At the r²SCAN level, an interstitial Os atom (Os<sub>i</sub>) in trigonal Ta<sub>2</sub>N (ditantalum nitride) (P-31m) (remark: not checked against measurements) shows a dissolution energy of Os, referenced to bulk Os of 6.18 eV.
At the PBEsol on r²SCAN geometries level, an extra P atom in amorphous W64B20N16 (relaxed from the largest voids, mean over sites) (remark: not checked against measurements; a learned potential made the glass) shows a dissolution energy relative to bulk P of -0.41 eV.
According to RPBE on r²SCAN geometries, Zn on Os's site in Os (P63/mmc) (remark: not checked against measurements) has a dissolution energy of Zn, referenced to bulk Zn of 1.19 eV.
At the PBEsol on r²SCAN geometries level, interstitial Be in TaSi2 (P6222) (remark: not checked against measurements) shows a dissolution energy of Be, referenced to bulk Be of 1.78 eV.
At the r²SCAN+rVV10 on r²SCAN geometries level, an extra Ta atom in organosilicate glass (SiCOH) with two methyl groups to three Si (charge +2, Fermi level at mid-gap, mean over cells' lowest sites) (remark: not checked against measurements; the glass is a bond-switching model) shows a dissolution energy relative to bulk Ta of 5.22 eV and a solution energy (atomic Ta reference) of -3.08 eV.
According to r²SCAN on r²SCAN+rVV10 geometries, one Ar atom in amorphous-phase LaAlO<sub>3</sub> (lowest-energy solute site in one amorphous cell, centred 2.12 Å from the nearest atom of the solute-free host, minimum solute–host separation r(Ar–O) = 2.85 Å) (remark: not checked against measurements; a learned potential made the glass; bonds of the glass change; counted from a lower form of the glass; a structure isn't fully relaxed) has a gas insertion energy E<sub>ins</sub> (w.r.t. the free gas, negative for binding) of 0.81 eV.
According to DD-PBE0 on r²SCAN geometries, an extra Y atom in organosilicate glass (SiCOH) with CH2 as a quarter of its bridges (charge 0, mean over cells' lowest sites) (remark: not checked against measurements; the glass is a bond-switching model) has a solution energy (atomic Y reference) of -2.71 eV.
According to PBE0-D3(BJ) on r²SCAN+rVV10 geometries, one N2 molecule in silicon-rich amorphous SiN:H containing 13 at.% hydrogen (modeled as Si<sub>52</sub>N<sub>56</sub>H<sub>16</sub>) (lowest-energy solute site in one amorphous cell, centred 2.36 Å from the nearest atom of the solute-free host, minimum solute–host separation r(N–H) = 2.46 Å) (remark: not checked against measurements; the glass is a bond-switching model; for the intact gas, which may also react with the glass) has a gas insertion energy E<sub>ins</sub> (w.r.t. the free gas, negative for binding) of -0.18 eV.
At the r²SCAN level, an interstitial Cd atom (Cd<sub>i</sub>) in orthorhombic TiSi<sub>2</sub> (titanium disilicide) (Fddd) (remark: not checked against measurements; it pushes an atom of Si off its site) shows a dissolution energy of Cd, referenced to bulk Cd of 4.36 eV.
At the r²SCAN+rVV10 level, one He atom in amorphous-phase MgSiO<sub>3</sub> (lowest-energy solute site in one amorphous cell, centred 2.64 Å from the nearest atom of the solute-free host, minimum solute–host separation r(He–O) = 2.67 Å) (remark: not checked against measurements; a learned potential made the glass) shows a gas insertion energy E<sub>ins</sub> (w.r.t. the free gas, negative for binding) of 0.01 eV and a zero-point vibrational energy (ZPVE) correction to the solution energy of 0.04 eV.
At the RPBE on r²SCAN geometries level, an interstitial Cd atom (Cd<sub>i</sub>) in cubic Mo<sub>3</sub>Si (trimolybdenum silicide) (Pm-3n) (remark: not checked against measurements; it pushes an atom of Si off its site) shows a dissolution energy of Cd, referenced to bulk Cd of 7.88 eV.
According to PBEsol on r²SCAN geometries, substitutional Mn on the Os site (MnOs) in cubic OsAl (Pm-3m) (remark: not checked against measurements) has a solution energy of Mn relative to bulk Mn and bulk Os of 0.16 eV.